1. C4H7N8NaO3 (P-1, #2): r2SCAN+rVV10 elastic constant C11 29.5 GPa, elastic constant C12 8.3 GPa, elastic constant C13 10.1 GPa, elastic constant C22 97.4 GPa, elastic constant C23 24.3 GPa, elastic constant C33 65.1 GPa
2. rhombohedral LaOF (R-3m): r2SCAN CBM effective mass 1.90 mₑ
3. La2GeAs (Cmcm, #63): r2SCAN+rVV10 elastic constant C11 129 GPa, elastic constant C12 42.7 GPa, elastic constant C13 58.9 GPa, elastic constant C22 115 GPa, elastic constant C23 28.3 GPa, elastic constant C33 119 GPa
4. 3R-AgCoO2: r2SCAN+U calculated minimum direct energy gap 2.39 eV
5. SrV2O6 (C2/c, #15): r2SCAN hole effective mass at 19 degrees from the crystallographic c direction 7.6 mₑ, b-axis hole mass mh,b 14 mₑ, effective hole mass along a direction tilted 19° from the normal to the b–c plane 15 mₑ
6. MnFe5 (Cm, #8): r2SCAN ρ 7.35 g/cm³
7. V4Co2Ir3 (C2/m, #12): r2SCAN calculated energy gap including spin-orbit interaction 0.00 eV
8. Mn3FeCr2(PO4)6 (P1): r2SCAN+U shear modulus of elasticity 52.1 GPa, tensile modulus 140 GPa, Poisson's ratio 0.35, ρ 3.53 g/cm³, B 147 GPa, universal anisotropy factor AU 0.44
9. Ru2CuAl3 (Cmmm): r2SCAN Cu quadrupolar coupling magnitude 25.5 MHz, maximum copper nuclear quadrupole resonance (NQR) frequency 12.8 MHz
10. TiSi (Cmcm): r2SCAN imaginary part of the interband dielectric function at 3 eV 13, imaginary part of the interband dielectric function at 5 eV 10
11. Fr2Ag2ZrTe4 (C222, #21): r2SCAN+rVV10 shifted to the HSE06 gap calculated absorption edge offset above Eg 0.50 eV, direct-transition absorption onset at α = 10 × 10⁴ cm⁻¹ 2.79 eV, α at 589 nm (direct transitions only) 0.00 per μm, ideal solar cell efficiency for a 0.5 μm thick absorber with direct absorption only 10.3 %
12. ZrNbSb (Pnma, #62): r2SCAN Nb quadrupolar coupling magnitude 48.7 MHz, maximum niobium nuclear quadrupole resonance (NQR) frequency 7.91 MHz, principal component of the electric field gradient at the antimony site 4.49 ×10²¹ V/m², asymmetry parameter of the electric field gradient at Sb 0.32, Sb quadrupolar coupling magnitude 59.0 MHz, maximum antimony nuclear quadrupole resonance (NQR) frequency 17.3 MHz
13. FePd5 (P-62m): r2SCAN NN Pd–Pd separation 2.71 Å, minimum iron–palladium bond distance d_min 2.73 Å
14. YScZn (P63/mmc, #194): r2SCAN principal component of the electric field gradient at the yttrium site -2.34 ×10²¹ V/m², asymmetry parameter of the electric field gradient at Y 0.00, principal component of the electric field gradient at the scandium site -3.34 ×10²¹ V/m², asymmetry parameter of the electric field gradient at Sc 0.00, Sc quadrupolar coupling magnitude 17.8 MHz, maximum scandium nuclear quadrupole resonance (NQR) frequency 3.80 MHz
15. Ca3AlSb3 (Pnma, #62): r2SCAN+rVV10 energy above the hull (EAH) 0.0 meV atom⁻¹, energy of cohesion 3.70 eV/atom, ρ 4.15 g/cm³, spin-orbit-corrected formation energy per atom -1.020 eV/atom [observed: density = 4.14 g/cm³ (theoretical density from unit cell)]
16. BaAgF4 (C2/c, #15): r2SCAN Ag local moment 0.55 μB